Calculated properties

BeB2C2 (space group Cc)
functional: DD-r2SCANH
lowest direct band-to-band transition energy minus band gap in DD-r2SCANH: 0.02 eV

Li5Ba3N (space group P6_3/mcm)
functional: r2SCAN
ρ: 2.57 g/cc
signed distance to the hull of all other phases (positive above): 48 meV/atom
E_coh per atom: 2.25 eV atom⁻¹
electronic density of states at the Fermi level N(E_F): 0.59 per eV per atom

CsPrTe2 (space group P6_3/mmc)
functional: PBE
mean atomic volume: 42.9 Å^3/atom

ScCrO4 (space group I4_1/a)
functional: r2SCAN
largest site-resolved magnetic moment: 0.79 μB
μ_0M_s: 0.19 T
absolute spin polarisation at the Fermi level: 100 %
energy advantage of parallel spin alignment over the best alternative arrangement: 3 meV per magnetic atom

Cr3ZnC (space group R-3m)
functional: r2SCAN
mean atomic volume: 12.5 Å^3/atom

LuPtSn (space group P-62m)
functional: PBEsol
mean atomic volume: 20.4 Å^3/atom

YbZnSn (space group P63mc)
functional: r2SCAN
heat of formation: -0.61 eV atom⁻¹

P2O5 (space group C2)
functional: r2SCAN+rVV10
net magnetic moment μ: 0.00 μB per atom